Calculated properties

Sb₂Ga₂PAs₃ [Pmm2, no. 25] / HSE06 hybrid DFT / heat of formation 0.12 eV atom⁻¹
Ta4CuGa [I422] / DFT (PBEsol) / stiffness matrix element C33 362.8 GPa / stiffness matrix element C44 127.4 GPa / unscreened plasma energy averaged over polarisation directions 3.110 eV / intraband plasma energy for polarisation parallel to the basal plane 2.755 eV / ħω_p,c 3.721 eV / direction-averaged resistivity scaling figure of merit (ρ_0λ) 16.80 10⁻¹⁶ Ω m²
MgCu₂SnTe₄ [I4̄, no. 82] / WC / theoretical VBM–CBM gap 0.00 eV
Sc₂ZrGaC [P4/mmm, no. 123] / r2SCAN meta-GGA / theoretical VBM–CBM gap 0.00 eV
MgCd₂ZnS₄ [P4̄2m, no. 111] / r2SCAN meta-GGA / theoretical density 3.972 g cm⁻³ / avg. NN distance r_NN 2.414 Å / a 5.694 Å / length of lattice vector c 5.710 Å / mean distance between the sulfur site and the 4 closest atoms 2.470 Å
KClF₂ [P6₃/mmc, no. 194] / GAM / heat of formation -1.69 eV atom⁻¹
hafnium(IV) selenide (HfSe₂) [I4̄2d, no. 122] / DD-r2SCANH / theoretical VBM–CBM gap 3.22 eV; vs measured: HfSe2 (phase not stated): band gap 1.13 eV (indirect, bulk)
ordered HgSe₀.₄Te₀.₆ [R3m, no. 160], uniaxial ε_[11̄00] = +1.5%, ε_⊥ = 0 / HSE06 hybrid DFT / theoretical VBM–CBM gap 0.00 eV
ZrTa₂W₃ [P2/m, no. 10] / r2SCAN meta-GGA / density of states within about 0.2 eV of the Fermi energy 0.966 states/eV per atom / unscreened plasma energy averaged over polarisation directions 6.491 eV / direction-averaged resistivity scaling figure of merit (ρ_0λ) 7.092 10⁻¹⁶ Ω m²
K₂SeSO₈ [P1, no. 1] / HSE06 hybrid DFT (remark: doubtful: it relaxed to a cell whose proportions differ from the given one's by over 8%) / theoretical VBM–CBM gap 6.00 eV
CaTlO₆Cl [P312, no. 149] / GAM / volume per atom 13.2 Å³ per atom
Ta₂V₂C₃ [R3m, no. 160] / HSE06 hybrid DFT / heat of formation -0.61 eV atom⁻¹
CS₁₄ [R3̄m, no. 166], 6 GPa / r2SCAN+D3(BJ) / lowest ω_opt(Γ) (< 0 if imaginary) 36.54 1/cm
K2MgGeS4 [I-42m] / DFT (PBEsol) / heat of formation -1.07 eV atom⁻¹
SrCuTeF [P4/nmm, no. 129], [100] axis strained uniaxially by +2.4% / r2SCANh / theoretical lowest direct bandgap 2.307 eV
BaLaTi₂O₆ [P4/mmm, no. 123] / MACE-MPA-0 (machine-learned potential) / lowest ω_opt(Γ) (< 0 if imaginary) 41.19 1/cm